Calculated properties

Crystal & System & Method & Remark & Segregation energy from a substitutional site in bulk Ir (negative if bound) (most stable site) [eV] \\
\hline
Mg at the Σ3 (112)[1-10] symmetric tilt grain boundary in fcc Ir & one solute atom per 0.72 nm² & RPBE & the same calculation in r2SCAN missed its lab check & -0.08 \\